Simulation summary

According to PBEsol, intermetallic TaRu₃ (P6₃/mmc) has a density of states within about 0.4 eV of the Fermi level of 1.129 states/eV per atom.

At the optB88-vdW level, intermetallic V₆PtNi (Pm-3) shows a density of states within about 0.4 eV of the Fermi level of 1.281 states/eV per atom.